r2SCAN meta-GGA gives AgSiY in P-62m an E_form of -0.64 eV/atom.
r2SCAN meta-GGA gives InLa2Pt4Si3 in P-4m2 an E_form of -1.09 eV/atom.
r2SCAN meta-GGA gives CaZn5Zr4 in P4/mmm an E_form of -0.28 eV/atom.
r²SCAN+rVV10 predicts that C5H6O7U in P2_1 has an E_form of -1.19 eV/atom.
r2SCAN meta-GGA predicts that Nb2V4Zn3N3 in C2/c has an E_form of -0.80 eV/atom.
r²SCAN+rVV10 predicts that NbTe2 in P6_3/mmc has an E_form of -0.54 eV/atom.
r2SCAN meta-GGA predicts that BaSr in Fd-3m has an E_form of 0.00 eV/atom.
r2SCAN meta-GGA predicts that Ni3Rh7 in C2/m has an E_form of 0.03 eV/atom.
r2SCAN meta-GGA predicts that La3Y in I4/mmm has an E_form of 0.03 eV/atom.
r2SCAN meta-GGA predicts that Al4Cu3GaSr2 in P-4m2 has an E_form of -0.28 eV/atom.
r²SCAN+U gives Br9Cs3Li2U in P-3m1 an E_form of -1.87 eV/atom.
r2SCAN meta-GGA predicts that MnPt2Zr in I4/mmm has an E_form of -0.91 eV/atom.
r²SCAN+rVV10 gives BrF2Gd in R-3m an E_form of -3.70 eV/atom.
r²SCAN+rVV10 predicts that As2BaLaSe6 in P2_1/c has an E_form of -1.20 eV/atom.
r²SCAN+rVV10 gives Sb3SrZn3 in P6_3/m an E_form of -0.34 eV/atom.
r2SCAN meta-GGA gives ScTaIr6 in P4/mmm an E_form of -0.72 eV/atom.